Calculated properties

Within PET-OMat-S (machine-learned potential), KInS2(11-20) (R-3m, no. 166) (5.9 Å film) is found to have a surface energy σ of 0.3 J/m².
Within DFT-LDA, a neutral Te vacancy (next to 3 Sb) in GeSb2Te4 (R3m) (28-atom cell, from the pure elements) is found to have an E_f of 1.6 eV.
Within MACE-MPA-0 (machine-learned potential), NiPtGeSi (Pmn2_1, no. 31) is found to have a G_H of 54.03 GPa, an E_Hill of 144.1 GPa, a Hill-averaged Poisson ratio of 0.334, a speed of sound (longitudinal, polycrystalline) of 4.638 km/s, a v_t (polycrystal) of 2.317 km/s and a Debye temperature Θ_D from the average sound velocity of 316.5 K.
Within LAK, the (100) surface of Li2GeO3 (Cmc21) (14.5 Å film) is found to have an ionization energy of 6.6 eV.